## RbSe in P31m, Bi dopant on a Se site (site 2 of 2), substituted fraction x = 1/18
LAK results
remark: doubtful: it includes the strain energy of another functional's geometry
substitutional energy: 2.08 eV

## A15 InNb<sub>3</sub>, W dopant on a Nb site, substituted fraction x = 1/24
optB86b-vdW results
remark: doubtful: it includes the strain energy of another functional's geometry
substitutional energy: 0.59 eV

## M-yttrium orthoniobate, Pd dopant on a Nb site, substituted fraction x = 1/8
MACE-MPA-0 (machine-learned potential) results
substitutional energy: 9.77 eV

## AlCu<sub>4</sub>Hf in F-43m, Au dopant on a Cu site, substituted fraction x = 1/16
HSE06 hybrid DFT results
substitutional energy: -0.15 eV

## V<sub>3</sub>Mn<sub>2</sub>O<sub>8</sub> in C2/m, Bi dopant on a Mn site, substituted fraction x = 1/4
HSE06 hybrid DFT results
remark: doubtful: it includes the strain energy of another functional's geometry
substitutional energy: 2.21 eV

## Zr5Ga2Sb in Fmmm, Ge substituting for Sb, 1 in 4
r2SCAN meta-GGA results
substitutional energy: 0.39 eV

## Ti<sub>5</sub>ScN<sub>6</sub> in C2/m, S dopant on a N site (site 2 of 2), substituted fraction x = 1/24
DFT-LDA results
remark: doubtful: it includes the strain energy of another functional's geometry
substitutional energy: 3.10 eV

## stannite CZGSe, Sn dopant on a Se site, substituted fraction x = 1/16
GGA-PBEsol results
substitutional energy: 1.74 eV

## La2Pd3TiSn4 in C222, Pb substituting for Sn (site 2 of 3), 1 in 12
GGA-PBEsol results
substitutional energy: 0.77 eV

## Cu<sub>2</sub>Ni<sub>3</sub>La in P6/mmm, Mn dopant on a Cu site, substituted fraction x = 1/12
PET-OMat-S (machine-learned potential) results
substitutional energy: 0.28 eV

## aluminum orthovanadate in F-43m, Cd dopant on an Al site, substituted fraction x = 1/8
HSE06 hybrid DFT results
remark: doubtful: it includes the strain energy of another functional's geometry
substitutional energy: 8.01 eV

## GaIn<sub>2</sub>P<sub>3</sub> in Pmm2, Sb dopant on a P site (site 4 of 4), substituted fraction x = 1/12
HSE06 hybrid DFT results
remark: doubtful: it includes the strain energy of another functional's geometry
substitutional energy: 0.79 eV

## In4AlAsSb4 in P1, Pb substituting for In (site 4 of 4), 1 in 12
GAM results
remark: doubtful: it includes the strain energy of another functional's geometry
substitutional energy: 0.61 eV

## Ti<sub>4</sub>La<sub>3</sub>CaO<sub>12</sub> in Pm, S dopant on an O site (site 7 of 8), substituted fraction x = 1/24
r2SCAN meta-GGA results
substitutional energy: 4.59 eV

## tetragonal IrV, W dopant on a vanadium site, substituted fraction x = 1/16
PET-MAD-S 1.6 (machine-learned potential) results
substitutional energy: 0.65 eV

## Sc<sub>3</sub>Mg<sub>5</sub> in Cmmm, Mn dopant on a Sc site (14-fold site), substituted fraction x = 1/12
MACE-MPA-0 (machine-learned potential) results
substitutional energy: 0.95 eV